Calculations on an N dangling bond + H, backed by two Si, near the interface of Si3N4 on polar GaN faces (Si3N4/GaN interface #2 (N-polar, (000-1)), 2.5 Å on the amorphous Si3N4 side) with DFT-HSE06 (remark: one site in one model; shallow levels aren't counted; a lower structure may be missing; a form with H as a separate proton is probably lower) yield an equilibrium defect charge state across the full band gap of GaN of 0.00 e.